1. Zn-Al compound ZnAl5 in P63/mmc, no. 194: r2SCAN, from the optical spectrum plasma energy of the free electrons 8.84 eV
2. ScAl5N5 in P3m1: r2SCAN, from the optical spectrum plasma energy of the free electrons 2.09 eV
3. Ti2Ta3Ge3 (titanium tantalum germanide) in P63/mcm, no. 193: r2SCAN, from the optical spectrum plasma energy of the free electrons 2.92 eV
4. BaSr2Hf6N9 (barium strontium hafnium nitride) in P-31m, no. 162, wavelength: 633, thickness: 10: PBEsol, from the optical spectrum plasma energy of the free electrons 4.86 eV